Relaxed structures from a DFT study of interstitial O near the interface of Hf0.5Zr0.5O2/SiO2 on Si(001)

They can include metastable forms and reference structures, such as a clean host or a free molecule. Learned potentials proposed many of the starting structures, and made any amorphous part.

A periodic cell (H4Hf17O131Si122Zr16), relaxed in HSE06:
290
Lattice="10.8885 0 0 0 10.8885 0 1.0861 -0.355 38.0228" pbc="T T T"
O 2.86 2.739 0.172
O 8.329 8.133 0.241
Si 4.032 3.867 0.311
Si 9.471 9.286 0.288
Si 1.596 1.745 0.43
Si 2.012 7.069 0.387
Si 4.111 9.406 0.446
Si 7.208 6.998 0.538
Si 7.509 1.813 0.579
Si 9.178 3.589 0.635
Si 2.829 0.069 1.633
Si 0.251 8.163 1.56
Si 8.484 0.036 1.727
Si 5.676 2.794 1.671
Si 3.027 5.478 1.734
Si 8.313 5.399 1.824
Si 5.636 8.215 1.774
Si 0.104 2.775 1.868
Si 4.275 1.392 2.992
Si 9.794 6.809 3.014
Si 1.535 9.545 3.015
Si 1.563 4.171 3.083
Si 4.344 6.814 3.145
Si 7.041 9.592 3.067
Si 9.786 1.306 3.206
Si 6.929 4.115 3.176
Si 5.633 0.043 4.398
Si 2.931 2.753 4.387
Si 2.916 8.202 4.399
Si 8.411 8.18 4.381
Si 0.259 -0.041 4.505
Si 8.353 2.718 4.451
Si 0.219 5.502 4.454
Si 5.647 5.478 4.549
Si 1.61 1.384 5.797
Si 6.986 1.376 5.794
Si 4.254 4.092 5.815
Si 9.737 4.103 5.784
Si 7.063 6.848 5.814
Si 1.573 6.857 5.793
Si 9.74 9.509 5.808
Si 4.29 9.555 5.774
Si 8.366 0.008 7.122
Si 0.218 2.739 7.139
Si 5.64 2.741 7.148
Si 2.914 5.483 7.144
Si 5.667 8.202 7.145
Si 2.955 0.029 7.167
Si 8.397 5.46 7.171
Si 0.21 8.169 7.173
Si 4.319 1.388 8.532
Si 9.721 1.371 8.482
Si 1.566 4.125 8.498
Si 7.004 4.093 8.505
Si 4.3 6.819 8.499
Si 9.749 6.816 8.544
Si 1.576 9.539 8.506
Si 7.033 9.556 8.51
Si 11.06 -0.012 9.833
Si 2.959 2.794 9.841
Si 5.699 0.032 9.874
Si 8.352 2.716 9.857
Si 5.652 5.455 9.865
Si 11.103 5.451 9.89
Si 2.957 8.19 9.862
Si 8.372 8.186 9.882
Si 1.566 1.388 11.074
Si 9.689 4.092 11.2
Si 1.591 6.829 11.222
Si 6.993 6.824 11.225
Si 4.361 9.541 11.204
Si 7.032 1.366 11.291
Si 4.321 4.113 11.275
Si 9.711 9.545 11.269
Si 2.973 0.094 12.401
Si 11.065 2.66 12.433
Si 2.972 5.524 12.607
Si 8.344 5.47 12.575
Si 5.687 8.185 12.637
Si 11.113 8.18 12.579
Si 8.334 -0.034 12.698
Si 5.68 2.736 12.659
Si 1.535 4.047 13.707
Si 1.677 9.612 13.742
Si 4.284 1.317 13.931
Si 9.79 1.328 13.928
Si 9.735 6.823 13.932
Si 7.018 4.129 14.025
Si 4.264 6.92 14.055
Si 7.01 9.483 14.157
Si 2.627 2.523 15.064
Si 10.938 5.185 15.064
Si 0.566 0.188 15.158
Si 8.729 2.973 15.185
Si 3.288 8.778 15.213
Si 5.1 10.403 15.232
Si 5.862 5.766 15.322
Si 8.248 7.851 15.469
O 1.569 1.398 15.595
O 9.843 4.089 15.661
O 7.065 6.773 15.764
H 0.833 5.806 16.153
O 3.047 3.334 16.406
O 8.175 2.204 16.514
H 5.374 -0.057 16.633
O 11.215 10.253 16.559
O 5.142 5.397 16.735
O 2.501 8.658 16.678
O 8.917 8.1 16.957
Si 1.299 9.368 17.528
O 6.474 3.532 17.926
Si 7.869 2.717 18.016
Si 2.586 3.39 17.954
O 10.046 5.93 17.999
O 1.07 3.997 18.08
Si 5.32 4.639 18.141
Si 9.8 7.518 18.2
O 11.237 8.257 18.216
O 9.226 3.492 18.492
O 2.656 1.908 18.566
O 3.827 4.208 18.632
Si 10.504 4.508 18.646
O 1.983 10.265 18.686
O 7.497 1.494 18.975
O 5.941 5.559 19.32
Si 2.067 0.762 19.521
O 9.036 7.757 19.638
O 11.449 1.249 19.9
O 6.666 10.083 19.992
O 10.719 4.74 20.221
Si 7.539 0.549 20.271
O 9.128 0.243 20.485
Si 6.38 5.192 20.838
O 2.939 0.599 20.863
Si 10.398 1.017 21.079
O 7.827 4.55 21.117
Si 9.214 7.994 21.237
Hf 6.009 8.796 21.315
O 5.286 4.159 21.477
O 6.369 6.666 21.53
O 7.07 1.228 21.648
O 10.386 8.948 21.619
O 3.269 5.759 21.717
Zr 9.73 4.466 21.841
O 10.045 2.403 21.913
O 4.165 8.233 21.937
O 7.867 8.569 22.044
O 9.338 6.59 22.091
O 2.848 3.154 22.197
Si 3.895 4.363 22.238
O 1.572 7.691 22.191
O 11.067 0.281 22.361
Si 3.036 7.184 22.42
O 5.449 10.247 22.604
Hf 3.13 1.045 22.778
O 11.29 4.784 23.189
Zr 0.709 9.224 23.157
O 2.606 9.969 23.303
Zr 7.596 6.635 23.367
Hf 6.582 0.861 23.54
O 4.871 1.913 23.575
O 1.603 1.822 23.771
O 3.853 4.58 23.896
O 6.48 5.011 23.872
Hf 10.449 1.546 23.974
O 8.423 1.976 24.032
O 8.865 4.874 23.971
O 3.358 7.194 24.09
O 5.891 7.602 24.101
Hf 1.85 3.827 24.226
Zr 4.458 9.197 24.161
O 11.485 7.822 24.713
Zr 10.434 6.021 24.787
O 8.734 7.443 24.835
O 10.642 10.629 24.778
O 6.262 10.162 24.92
Hf 5.048 5.916 25.035
O 3.734 0.31 25.118
Zr 7.52 3.61 25.071
O 11.005 3.055 25.311
O 6.56 1.696 25.52
O 1.394 5.473 25.501
Zr 4.533 2.193 25.752
O 2.706 3.016 25.959
O 5.601 4.019 25.983
Hf 2.174 7.303 26.061
O 3.731 8.757 26.071
O 6.714 6.27 26.378
O 3.78 6.024 26.57
O 8.652 9.739 26.594
O 9.784 5.98 26.657
Hf 8.327 7.567 26.846
Hf 10.57 10.429 26.834
Zr 6.859 10.63 26.783
O 1.479 0.765 26.899
O 1.304 9.094 26.918
O 7.998 3.725 26.981
Zr 3.046 10.46 26.958
O 9.954 1.453 27.136
Hf 0.936 2.7 27.219
O 4.667 0.923 27.399
O 6.535 8.82 27.639
Zr 6.506 4.932 27.937
O 7.195 1.216 28.116
O 1.918 6.843 28.102
O 9.99 7.88 28.109
O 10.395 3.917 28.279
O 2.238 3.738 28.421
Hf 8.876 2.502 28.453
O 4.92 3.69 28.512
Zr 3.378 5.436 28.568
O 8.03 6.162 28.607
Hf 9.965 5.859 28.842
O 5.213 6.412 28.916
O 2.815 9.688 28.947
O 10.717 10.257 28.888
Zr 0.873 8.478 29.039
Zr 5.599 1.895 29.262
O 0.911 1.811 29.433
O 7.296 3.429 29.509
Hf 5.764 8.341 29.464
O 5.416 10.501 29.718
O 8.962 1.04 30.02
O 3.737 1.526 29.978
O 11.09 6.937 30.214
Hf 2.316 2.942 30.313
O 9.471 2.3 30.542
O 2.93 5.079 30.462
O 7.349 8.202 30.488
Hf 3.621 10.384 30.593
Zr 10.923 0.397 30.653
O 9.493 4.77 30.862
O 4.43 8.508 30.995
O 0.936 9.369 30.973
O 5.785 2.623 31.351
Zr 7.809 3.395 31.54
O 1.988 0.894 31.687
O 1.005 3.754 31.706
Si 7.71 8.476 32.035
Si 10.54 4.561 32.062
O 3.421 3.382 32.219
O 7.06 5.096 32.198
Hf 11.158 7.891 32.24
O 2.393 7.248 32.34
O 9.174 7.92 32.284
O 9.932 0.183 32.406
O 7.505 10.037 32.353
Zr 2.472 5.219 32.549
Si 4.787 2.655 32.634
O 7.818 1.777 32.658
O 11.216 5.86 32.734
O 3.222 9.888 32.782
O 6.516 7.713 32.924
Si 8.434 0.327 32.988
O 4.281 1.156 33.013
Si 2.767 0.524 33.085
O 4.746 6.038 33.096
Hf 4.042 8.005 33.059
O 9.754 3.679 33.201
Si 6.378 6.07 33.254
O 5.419 3.373 33.955
O 11.196 8.735 34.035
O 1.934 0.833 34.398
O 2.434 5.275 34.506
O 8.244 0.147 34.606
O 7.194 5.908 34.648
Si 9.988 3.495 34.848
O 3.392 7.694 34.917
O 11.51 2.926 35.186
O 3.483 2.583 35.441
O 8.791 2.561 35.355
O 9.635 4.956 35.431
O 9.264 7.509 35.368
Si 1.957 1.991 35.542
Si 5.106 2.844 35.483
Si 2.444 6.518 35.541
Si 10.761 8.176 35.474
Si 7.811 1.298 35.65
O 6.202 1.628 35.617
Si 8.493 6.11 35.612
O 11.825 7.022 35.852
O 5.433 3.837 36.733
O 10.811 9.257 36.716
O 1.876 1.291 37.002
O 2.886 5.94 36.995
O 8.161 0.828 37.146
O 7.864 6.043 37.104
H 10.745 3.655 37.328
H 5.85 9.621 37.26
O 4.117 7.918 37.996

A periodic cell (H4Hf17O131Si122Zr16, charge -2), relaxed in HSE06:
290
Lattice="10.8885 0 0 0 10.8885 0 1.0861 -0.355 38.0228" pbc="T T T"
O 2.821 2.722 0.23
Si 3.987 3.859 0.328
Si 1.984 7.059 0.348
O 8.285 8.124 0.294
Si 9.431 9.274 0.295
Si 1.559 1.713 0.417
Si 4.09 9.405 0.438
Si 7.18 6.963 0.521
Si 7.468 1.804 0.584
Si 9.144 3.572 0.623
Si 0.221 8.142 1.539
Si 2.802 0.057 1.63
Si 8.446 0.026 1.729
Si 5.64 2.788 1.677
Si 2.978 5.474 1.728
Si 8.283 5.378 1.821
Si 5.603 8.189 1.755
Si 0.066 2.75 1.853
Si 4.241 1.38 2.987
Si 9.764 6.794 2.998
Si 1.502 9.525 2.995
Si 1.518 4.155 3.065
Si 4.303 6.804 3.131
Si 7.001 9.572 3.051
Si 9.748 1.295 3.2
Si 6.895 4.103 3.173
Si 5.595 0.023 4.383
Si 2.891 2.741 4.369
Si 8.316 2.704 4.442
Si 0.179 5.483 4.439
Si 2.878 8.189 4.384
Si 8.375 8.164 4.361
Si 5.607 5.468 4.533
Si 0.226 10.83 4.483
Si 1.571 1.369 5.774
Si 6.947 1.358 5.775
Si 4.213 4.079 5.793
Si 9.697 4.089 5.769
Si 1.535 6.841 5.771
Si 7.025 6.836 5.793
Si 4.25 9.54 5.757
Si 9.704 9.495 5.783
Si 2.914 0.015 7.144
Si 8.33 -0.008 7.096
Si 5.598 2.724 7.122
Si 11.066 2.722 7.115
Si 8.354 5.446 7.149
Si 2.875 5.471 7.119
Si 5.627 8.187 7.122
Si 11.059 8.154 7.146
Si 4.277 1.372 8.505
Si 9.679 1.357 8.456
Si 1.525 4.112 8.466
Si 6.957 4.078 8.476
Si 4.26 6.805 8.474
Si 9.708 6.803 8.515
Si 1.535 9.523 8.478
Si 6.997 9.541 8.48
Si 5.661 0.013 9.839
Si 11.018 -0.029 9.8
Si 8.304 2.702 9.824
Si 2.919 2.785 9.805
Si 5.61 5.44 9.839
Si 2.915 8.175 9.834
Si 11.061 5.436 9.855
Si 8.328 8.168 9.851
Si 1.524 1.38 11.028
Si 4.277 4.1 11.245
Si 9.637 4.087 11.158
Si 1.548 6.81 11.186
Si 6.952 6.807 11.198
Si 4.331 9.519 11.169
Si 9.666 9.528 11.232
Si 6.983 1.351 11.255
Si 2.947 0.092 12.336
Si 11.011 2.654 12.375
Si 11.067 8.16 12.535
Si 5.636 2.724 12.624
Si 2.926 5.507 12.576
Si 8.3 5.457 12.551
Si 5.645 8.158 12.616
Si 8.283 -0.053 12.652
Si 1.649 9.604 13.649
Si 1.473 4.033 13.654
Si 4.234 1.308 13.889
Si 9.734 1.325 13.858
Si 9.691 6.815 13.906
Si 6.972 4.108 13.995
Si 4.222 6.885 14.037
Si 6.971 9.469 14.124
Si 0.512 0.17 15.043
Si 2.563 2.51 15.011
Si 10.889 5.169 15.03
Si 3.251 8.775 15.135
Si 8.676 2.944 15.154
Si 5.059 10.395 15.181
Si 5.814 5.722 15.322
O 1.513 1.367 15.526
Si 8.2 7.838 15.45
O 9.792 4.067 15.594
O 7.009 6.761 15.69
H 0.784 5.792 16.115
O 2.98 3.379 16.309
O 11.088 10.16 16.371
O 8.129 2.162 16.466
H 5.318 -0.073 16.586
O 2.453 8.676 16.579
O 5.164 5.33 16.748
O 8.833 8.065 16.942
Si 1.186 9.33 17.382
Si 2.519 3.412 17.87
O 6.431 3.413 17.927
Si 7.858 2.644 18.001
O 1.03 4.064 17.991
O 9.95 5.88 17.963
O 11.212 8.15 18.034
Si 5.318 4.561 18.169
Si 9.756 7.47 18.166
O 2.463 1.895 18.361
O 9.206 3.452 18.407
O 1.733 10.301 18.519
O 3.796 4.134 18.58
Si 10.457 4.48 18.634
O 7.596 1.389 18.939
O 5.949 5.47 19.331
Si 1.856 0.788 19.353
O 9.119 7.777 19.621
O 11.283 1.329 19.841
O 6.66 10.103 20.07
O 10.702 4.654 20.194
Si 7.51 0.568 20.335
O 2.801 0.579 20.607
O 9.075 0.264 20.709
Si 6.396 5.175 20.886
O 7.854 4.533 21.104
Si 10.386 1.062 21.162
Si 9.331 7.98 21.236
Hf 6.065 8.766 21.411
O 5.274 4.153 21.492
O 6.383 6.661 21.524
O 6.951 1.392 21.59
O 10.449 9.013 21.61
O 3.349 5.875 21.739
O 4.157 8.387 21.768
Zr 9.747 4.506 21.894
O 10.014 2.411 22.041
O 9.5 6.573 22.047
O 7.99 8.469 22.02
O 2.855 3.225 22.185
O 11.295 0.381 22.324
Si 3.898 4.45 22.265
O 1.643 7.792 22.254
Si 3.138 7.329 22.45
Hf 2.728 1.1 22.509
O 6.058 9.941 22.939
O 4.532 0.892 23.171
O 11.329 4.786 23.215
Zr 0.7 9.245 23.231
Zr 7.643 6.748 23.419
O 2.531 10.115 23.426
Hf 6.595 0.95 23.5
O 6.429 5.137 23.76
O 1.536 1.961 23.879
O 3.867 4.633 23.915
O 8.869 4.913 23.941
Hf 10.421 1.654 24.139
O 3.475 7.287 24.077
O 8.358 1.977 24.201
O 6.079 7.683 24.22
Hf 1.909 3.902 24.305
Zr 4.399 9.874 24.335
O 5.895 2.389 24.692
O 10.633 -0.2 24.8
Zr 10.499 6.013 24.822
O 8.936 7.48 24.804
O 11.542 7.871 24.772
Zr 7.397 3.777 24.99
Hf 5.083 6.088 25.006
O 6.217 10.626 25.318
O 10.976 3.188 25.401
O 1.494 5.561 25.514
O 3.71 0.519 25.559
O 5.551 4.272 26.048
O 3.687 8.922 26.041
O 2.684 3.124 26.074
Hf 2.223 7.418 26.112
O 6.99 6.112 26.232
Zr 4.518 2.436 26.251
O 3.863 6.233 26.62
O 9.889 5.925 26.683
O 8.631 9.711 26.703
Hf 8.455 7.547 26.82
O 7.857 3.495 26.933
Hf 10.526 10.44 26.896
O 1.507 0.791 27.101
O 9.961 1.474 27.081
O 1.305 9.136 27.054
Zr 6.632 10.364 27.224
Hf 0.894 2.681 27.285
Zr 3.107 10.424 27.291
O 4.918 0.969 27.624
O 6.767 8.374 27.648
Zr 6.542 4.838 27.861
O 4.853 3.533 28.236
O 1.946 6.893 28.172
O 10.022 7.841 28.159
O 7.366 1.011 28.274
O 10.314 3.884 28.32
Hf 8.851 2.425 28.465
O 2.158 3.75 28.488
Zr 3.312 5.394 28.514
O 4.791 9.551 28.54
O 8.052 6.079 28.617
Hf 9.971 5.824 28.879
O 5.23 6.109 28.969
O 10.507 10.34 28.963
Zr 11.678 8.547 29.158
O 2.426 9.923 29.269
Zr 5.686 1.876 29.417
Hf 5.802 7.96 29.372
O 11.688 1.893 29.504
O 7.256 3.434 29.478
O 3.701 1.53 29.967
O 11.077 6.9 30.292
O 5.79 0.165 30.37
O 9.162 1.898 30.41
Hf 2.295 2.892 30.359
O 2.99 5.061 30.458
O 7.361 8.227 30.492
Hf 3.977 10.331 30.478
Zr 10.825 0.491 30.718
O 9.485 4.698 30.887
O 4.565 8.406 30.962
O 11.466 9.379 31.084
O 5.757 2.819 31.408
Zr 7.863 3.297 31.503
O 1.004 3.805 31.715
O 1.828 1.035 31.768
Si 7.655 8.462 32.042
Si 10.522 4.545 32.095
O 7.13 5.046 32.238
O 3.369 3.405 32.292
O 2.362 7.282 32.318
Hf 11.043 7.86 32.275
O 9.079 7.849 32.397
O 7.458 10.002 32.438
O 9.832 0.263 32.48
Zr 2.448 5.247 32.494
O 3.288 9.938 32.597
Si 4.765 2.723 32.672
O 7.684 1.783 32.777
O 11.158 5.833 32.818
O 6.465 7.682 32.925
Si 8.335 0.333 33.038
Si 2.764 0.545 32.998
O 4.263 1.222 33.043
Hf 4.048 8.006 32.977
O 4.731 6.014 33.052
O 9.764 3.584 33.204
Si 6.372 6.028 33.224
O 5.374 3.426 34.023
O 11.167 8.743 34.076
O 2.008 0.732 34.41
O 2.424 5.295 34.485
O 8.165 0.117 34.669
O 7.167 5.907 34.661
Si 9.977 3.43 34.838
O 3.413 7.717 34.888
O 11.489 2.835 35.202
O 8.781 2.527 35.418
O 9.625 4.902 35.416
O 9.277 7.46 35.433
Si 1.949 1.907 35.517
O 3.445 2.57 35.513
Si 5.058 2.856 35.507
Si 2.466 6.539 35.494
Si 10.759 8.161 35.492
Si 8.484 6.062 35.589
Si 7.758 1.292 35.672
O 6.156 1.65 35.683
O 11.863 7.056 35.907
O 10.768 9.252 36.744
O 5.382 3.848 36.776
O 1.855 1.223 37.004
O 2.918 5.939 36.96
O 7.87 5.982 37.105
O 8.092 0.808 37.182
H 10.724 3.652 37.327
H 5.83 9.622 37.258
O 4.079 7.931 38.017

A periodic cell (H4Hf17O131Si122Zr16, charge -1, net moment 1 μB), relaxed in HSE06:
290
Lattice="10.8885 0 0 0 10.8885 0 1.0861 -0.355 38.0228" pbc="T T T"
O 2.995 8.288 0.005
O 2.816 2.731 0.259
Si 3.983 3.863 0.311
Si 1.989 7.056 0.325
O 8.29 8.128 0.322
Si 9.432 9.276 0.278
Si 1.555 1.716 0.404
Si 4.096 9.411 0.421
Si 7.184 6.962 0.509
Si 7.473 1.81 0.561
Si 9.151 3.579 0.603
Si 0.226 8.142 1.549
Si 2.808 0.06 1.629
Si 8.445 0.033 1.732
Si 5.644 2.791 1.681
Si 2.977 5.477 1.737
Si 8.291 5.375 1.823
Si 5.606 8.195 1.752
Si 0.062 2.754 1.854
Si 4.242 1.384 2.981
Si 9.766 6.795 2.992
Si 1.507 9.53 2.992
Si 7.004 9.573 3.044
Si 1.518 4.154 3.059
Si 4.304 6.811 3.125
Si 9.746 1.3 3.199
Si 6.898 4.107 3.171
Si 5.599 0.028 4.387
Si 2.893 2.742 4.377
Si 0.18 5.484 4.445
Si 2.88 8.196 4.393
Si 8.377 8.165 4.367
Si 8.317 2.709 4.452
Si 5.607 5.471 4.536
Si 0.226 10.833 4.487
Si 1.57 1.371 5.776
Si 6.948 1.36 5.777
Si 4.215 4.082 5.793
Si 9.699 4.092 5.773
Si 1.537 6.843 5.771
Si 7.024 6.838 5.793
Si 4.254 9.546 5.758
Si 9.707 9.497 5.783
Si 8.332 -0.006 7.104
Si 5.599 2.727 7.13
Si 11.068 2.725 7.124
Si 2.877 5.473 7.128
Si 5.629 8.19 7.13
Si 2.915 0.018 7.151
Si 8.354 5.449 7.157
Si 11.06 8.156 7.154
Si 4.277 1.375 8.509
Si 9.68 1.36 8.46
Si 1.526 4.114 8.471
Si 6.959 4.081 8.481
Si 4.261 6.808 8.477
Si 9.708 6.807 8.519
Si 1.537 9.525 8.481
Si 6.998 9.542 8.484
Si 5.661 0.016 9.847
Si 11.019 -0.027 9.809
Si 8.305 2.704 9.835
Si 2.92 2.788 9.815
Si 5.611 5.443 9.849
Si 2.917 8.178 9.842
Si 11.061 5.439 9.862
Si 8.329 8.17 9.861
Si 1.525 1.381 11.034
Si 9.637 4.091 11.163
Si 1.549 6.813 11.19
Si 6.953 6.809 11.205
Si 4.334 9.52 11.174
Si 9.666 9.53 11.238
Si 6.983 1.353 11.262
Si 4.278 4.102 11.252
Si 2.949 0.093 12.347
Si 11.012 2.656 12.385
Si 11.067 8.161 12.544
Si 5.637 2.725 12.635
Si 2.925 5.51 12.584
Si 8.3 5.458 12.564
Si 5.647 8.161 12.627
Si 8.282 -0.052 12.662
Si 1.473 4.038 13.659
Si 1.651 9.603 13.653
Si 4.235 1.31 13.897
Si 9.735 1.325 13.862
Si 9.692 6.817 13.913
Si 6.971 4.109 14.004
Si 4.22 6.889 14.041
Si 6.971 9.471 14.133
Si 2.562 2.515 15.021
Si 10.892 5.172 15.045
Si 0.511 0.168 15.054
Si 3.25 8.777 15.147
Si 8.677 2.941 15.166
Si 5.061 10.4 15.195
Si 5.81 5.724 15.335
O 1.512 1.369 15.52
Si 8.202 7.84 15.463
O 9.794 4.066 15.589
O 7.009 6.763 15.679
H 0.789 5.798 16.125
O 2.977 3.389 16.31
O 11.089 10.154 16.371
O 8.13 2.154 16.468
H 5.325 -0.067 16.597
O 2.449 8.672 16.581
O 5.154 5.342 16.754
O 8.835 8.065 16.946
Si 1.185 9.327 17.395
Si 2.516 3.413 17.877
O 6.431 3.422 17.902
Si 7.852 2.646 18.007
O 1.026 4.065 17.985
O 9.948 5.877 17.954
O 11.21 8.146 18.037
Si 5.317 4.563 18.176
Si 9.755 7.464 18.176
O 2.462 1.892 18.349
O 9.204 3.452 18.399
O 1.736 10.304 18.517
O 3.795 4.134 18.581
Si 10.454 4.48 18.638
O 7.577 1.395 18.94
O 5.953 5.468 19.332
Si 1.859 0.792 19.356
O 9.114 7.77 19.623
O 11.286 1.334 19.837
O 6.662 10.099 20.066
O 10.701 4.656 20.193
Si 7.508 0.565 20.336
O 2.809 0.584 20.602
O 9.079 0.267 20.69
Si 6.399 5.173 20.89
O 7.855 4.528 21.099
Si 10.387 1.063 21.157
Si 9.33 7.979 21.24
Hf 6.064 8.765 21.411
O 5.273 4.151 21.488
O 6.386 6.66 21.523
O 6.955 1.387 21.592
O 10.45 9.013 21.601
O 3.349 5.873 21.735
O 4.157 8.385 21.763
Zr 9.745 4.504 21.9
O 10.013 2.41 22.037
O 9.499 6.572 22.047
O 7.99 8.47 22.022
O 2.854 3.224 22.181
O 1.642 7.79 22.248
O 11.297 0.379 22.316
Si 3.897 4.448 22.262
Si 3.137 7.327 22.446
Hf 2.729 1.099 22.51
O 6.057 9.939 22.938
O 4.533 0.889 23.17
O 11.329 4.786 23.212
Zr 0.701 9.243 23.226
Zr 7.641 6.749 23.422
O 2.531 10.113 23.422
Hf 6.596 0.947 23.502
O 6.428 5.136 23.756
O 1.535 1.96 23.876
O 3.865 4.632 23.912
O 8.869 4.912 23.937
Hf 10.42 1.653 24.137
O 3.473 7.286 24.074
O 8.357 1.977 24.199
O 6.076 7.683 24.219
Hf 1.909 3.9 24.302
Zr 4.398 9.869 24.331
O 5.894 2.387 24.691
O 10.631 -0.202 24.794
Zr 10.499 6.011 24.82
O 8.939 7.48 24.802
O 11.543 7.869 24.766
Zr 7.395 3.776 24.987
Hf 5.081 6.086 25.003
O 6.214 10.624 25.317
O 10.975 3.189 25.398
O 1.494 5.559 25.512
O 3.707 0.518 25.554
O 5.548 4.27 26.046
O 3.687 8.92 26.039
O 2.683 3.124 26.072
Hf 2.221 7.418 26.105
Zr 4.515 2.431 26.248
O 6.991 6.107 26.226
O 3.862 6.231 26.618
O 9.887 5.923 26.682
O 8.628 9.709 26.701
Hf 8.455 7.545 26.815
O 7.856 3.494 26.931
Hf 10.523 10.44 26.888
O 1.301 9.133 27.049
O 1.503 0.79 27.095
O 9.96 1.473 27.075
Zr 6.632 10.359 27.221
Hf 0.892 2.681 27.279
Zr 3.103 10.423 27.283
O 4.907 0.961 27.626
O 6.767 8.368 27.644
Zr 6.54 4.835 27.855
O 4.851 3.526 28.232
O 1.942 6.891 28.17
O 10.021 7.838 28.157
O 7.361 1.012 28.266
O 10.312 3.882 28.32
Hf 8.848 2.422 28.457
O 2.157 3.747 28.488
Zr 3.309 5.394 28.504
O 4.792 9.539 28.543
O 8.049 6.077 28.615
Hf 9.968 5.822 28.872
O 5.227 6.102 28.967
O 10.505 10.339 28.958
Zr 11.678 8.547 29.149
O 2.424 9.924 29.263
Zr 5.684 1.873 29.409
Hf 5.811 7.949 29.366
O 11.686 1.889 29.503
O 7.254 3.431 29.475
O 3.702 1.524 29.98
O 11.073 6.9 30.294
O 5.796 0.162 30.364
O 9.155 1.894 30.409
Hf 2.293 2.886 30.354
O 2.989 5.062 30.456
O 7.366 8.22 30.494
Hf 3.987 10.32 30.46
Zr 10.822 0.488 30.711
O 9.479 4.695 30.889
O 4.572 8.397 30.964
O 11.467 9.379 31.079
O 5.759 2.814 31.407
Zr 7.862 3.291 31.493
O 1.003 3.807 31.709
O 1.817 1.042 31.775
Si 7.655 8.463 32.043
Si 10.521 4.545 32.091
O 7.132 5.041 32.242
O 3.366 3.404 32.292
O 2.361 7.283 32.318
Hf 11.04 7.856 32.257
O 9.078 7.854 32.41
O 7.45 10.003 32.439
O 9.829 0.256 32.478
Zr 2.446 5.248 32.476
O 3.292 9.939 32.59
Si 4.763 2.72 32.664
O 7.686 1.786 32.791
O 11.155 5.831 32.819
O 6.465 7.68 32.928
Si 8.334 0.331 33.031
Si 2.764 0.543 32.989
Hf 4.05 8.007 32.964
O 4.26 1.225 33.057
O 4.73 6.013 33.054
O 9.771 3.579 33.205
Si 6.371 6.027 33.219
O 5.372 3.427 34.018
O 11.181 8.733 34.072
O 2.013 0.725 34.411
O 2.418 5.289 34.482
O 8.168 0.111 34.668
O 7.167 5.906 34.663
Si 9.98 3.426 34.832
O 3.419 7.717 34.892
O 11.49 2.832 35.212
O 8.79 2.525 35.433
O 9.628 4.897 35.422
O 9.285 7.456 35.447
Si 1.95 1.904 35.506
O 3.446 2.565 35.531
Si 5.057 2.852 35.493
Si 2.47 6.537 35.477
Si 10.769 8.152 35.481
Si 8.489 6.058 35.576
Si 7.759 1.291 35.657
O 6.159 1.653 35.69
O 11.874 7.059 35.928
O 10.769 9.251 36.739
O 5.379 3.847 36.771
O 1.853 1.222 37.004
O 2.928 5.931 36.953
O 7.876 5.979 37.103
O 8.085 0.802 37.178
H 5.829 9.624 37.238
H 10.748 3.676 37.321
